Within binary-encounter-Bethe (BEB) theory on G0W0 levels//ωB97X-D3(BJ), gaseous SeBr(NH2) (name: amidobromoselenium) (remark: not checked against measurements) is found to have a total electron-impact ionization cross section at 10 eV of 0.238 Å², a total electron-impact ionization cross section at 12 eV of 1.08 Å², a total electron-impact ionization cross section at 15 eV of 2.92 Å², a total electron-impact ionization cross section at 20 eV of 5.63 Å², a total electron-impact ionization cross section at 30 eV of 9.04 Å² and a total electron-impact ionization cross section at 50 eV of 11.4 Å².

Within binary-encounter-Bethe (BEB) theory on G0W0 levels//ωB97X-D3(BJ), gaseous Hdmap (name: 1-dimethylamino-2-propanol) (remark: not checked against measurements) is found to have a total electron-impact ionization cross section at 10 eV of 0.128 Å², a total electron-impact ionization cross section at 12 eV of 0.572 Å², a total electron-impact ionization cross section at 15 eV of 2.02 Å², a total electron-impact ionization cross section at 20 eV of 5.95 Å², a total electron-impact ionization cross section at 30 eV of 12.1 Å² and a total electron-impact ionization cross section at 50 eV of 17.4 Å².

Within binary-encounter-Bethe (BEB) theory on G0W0 levels//ωB97X-D3(BJ), gaseous SnCl2(NMe2) (name: dichloro(dimethylamido)tin) (remark: not checked against measurements) is found to have a total electron-impact ionization cross section at 10 eV of 0.247 Å², a total electron-impact ionization cross section at 12 eV of 1.33 Å², a total electron-impact ionization cross section at 15 eV of 4.08 Å², a total electron-impact ionization cross section at 20 eV of 8.69 Å², a total electron-impact ionization cross section at 30 eV of 14.8 Å² and a total electron-impact ionization cross section at 50 eV of 19.3 Å².

Within binary-encounter-Bethe (BEB) theory on G0W0 levels//ωB97X-D3(BJ), gaseous ZnCl(NMe2) (name: chloro(dimethylamido)zinc) (remark: not checked against measurements) is found to have a total electron-impact ionization cross section at 10 eV of 0.260 Å², a total electron-impact ionization cross section at 12 eV of 0.672 Å², a total electron-impact ionization cross section at 15 eV of 2.17 Å², a total electron-impact ionization cross section at 20 eV of 5.23 Å², a total electron-impact ionization cross section at 30 eV of 9.71 Å² and a total electron-impact ionization cross section at 50 eV of 13.5 Å².

gaseous ZnEt(SH) (name: ethyl(sulfanyl)zinc) was studied in binary-encounter-Bethe (BEB) theory on G0W0 levels//ωB97X-D3(BJ) (remark: not checked against measurements), where its total electron-impact ionization cross section at 10 eV equals 0.129 Å², its total electron-impact ionization cross section at 12 eV equals 0.858 Å², its total electron-impact ionization cross section at 15 eV equals 2.48 Å², its total electron-impact ionization cross section at 20 eV equals 5.45 Å², its total electron-impact ionization cross section at 30 eV equals 9.60 Å² and its total electron-impact ionization cross section at 50 eV equals 12.8 Å².

gaseous ZnMe(OtBu) (name: (tert-butoxo)(methyl)zinc) was studied in binary-encounter-Bethe (BEB) theory on Hartree-Fock orbitals with an ωB97M-V threshold (remark: not checked against measurements), where its total electron-impact ionization cross section at 10 eV equals 0.0978 Å².

Within binary-encounter-Bethe (BEB) theory on G0W0 levels//ωB97X-D3(BJ), gaseous Cu(OMe) (name: methoxocopper) (remark: not checked against measurements) is found to have a total electron-impact ionization cross section at 10 eV of 0.217 Å², a total electron-impact ionization cross section at 12 eV of 0.716 Å², a total electron-impact ionization cross section at 15 eV of 1.65 Å², a total electron-impact ionization cross section at 20 eV of 3.44 Å², a total electron-impact ionization cross section at 30 eV of 5.96 Å² and a total electron-impact ionization cross section at 50 eV of 8.34 Å².

gaseous AsMe2(NHtBu) (name: (tert-butylamino)dimethylarsine) was studied in binary-encounter-Bethe (BEB) theory on G0W0 levels//ωB97X-D3(BJ) (remark: not checked against measurements), where its total electron-impact ionization cross section at 10 eV equals 0.456 Å², its total electron-impact ionization cross section at 12 eV equals 1.31 Å², its total electron-impact ionization cross section at 15 eV equals 3.87 Å², its total electron-impact ionization cross section at 20 eV equals 9.70 Å², its total electron-impact ionization cross section at 30 eV equals 17.9 Å² and its total electron-impact ionization cross section at 50 eV equals 24.2 Å².

gaseous GeEt4 (name: tetraethylgermane) was studied in binary-encounter-Bethe (BEB) theory on G0W0 levels//ωB97X-D3(BJ) (remark: not checked against measurements), where its total electron-impact ionization cross section at 10 eV equals 0.124 Å², its total electron-impact ionization cross section at 12 eV equals 1.03 Å², its total electron-impact ionization cross section at 15 eV equals 4.01 Å², its total electron-impact ionization cross section at 20 eV equals 10.7 Å², its total electron-impact ionization cross section at 30 eV equals 20.3 Å² and its total electron-impact ionization cross section at 50 eV equals 27.5 Å².

Within binary-encounter-Bethe (BEB) theory on G0W0 levels//ωB97X-D3(BJ), gaseous LaI2(OH) (name: hydroxodiiodolanthanum) (remark: not checked against measurements) is found to have a total electron-impact ionization cross section at 10 eV of 0.413 Å², a total electron-impact ionization cross section at 12 eV of 2.95 Å², a total electron-impact ionization cross section at 15 eV of 6.72 Å², a total electron-impact ionization cross section at 20 eV of 11.2 Å², a total electron-impact ionization cross section at 30 eV of 16.2 Å² and a total electron-impact ionization cross section at 50 eV of 19.2 Å².

Within binary-encounter-Bethe (BEB) theory on G0W0 levels//ωB97X-D3(BJ), gaseous MoOBr2 (name: dibromooxomolybdenum) (remark: not checked against measurements) is found to have a total electron-impact ionization cross section at 10 eV of 0.0498 Å², a total electron-impact ionization cross section at 12 eV of 0.606 Å², a total electron-impact ionization cross section at 15 eV of 2.86 Å², a total electron-impact ionization cross section at 20 eV of 6.49 Å², a total electron-impact ionization cross section at 30 eV of 10.9 Å² and a total electron-impact ionization cross section at 50 eV of 14.0 Å².

gaseous HfCp2Me2 (name: bis(cyclopentadienyl)dimethylhafnium) was studied in binary-encounter-Bethe (BEB) theory on G0W0 levels//ωB97X-D3(BJ) (remark: not checked against measurements), where its total electron-impact ionization cross section at 10 eV equals 1.04 Å², its total electron-impact ionization cross section at 12 eV equals 3.15 Å², its total electron-impact ionization cross section at 15 eV equals 7.48 Å², its total electron-impact ionization cross section at 20 eV equals 15.4 Å², its total electron-impact ionization cross section at 30 eV equals 26.6 Å² and its total electron-impact ionization cross section at 50 eV equals 35.0 Å².